compound; space group; system; theory; third-order anharmonic force in classically sampled thermal configurations as a percent of the harmonic force; percentage contribution of four-phonon processes to the scattering of heat-carrying phonons; coherence contribution to lattice thermal conductivity in percent
orthorhombic Ti3O3N2; Cmcm; calculated at 600 K; r2SCAN meta-GGA; 18; 14; 20
tetragonal InAsS4; I-4; calculated at 300 K; r2SCAN+rVV10; 17; 13; 2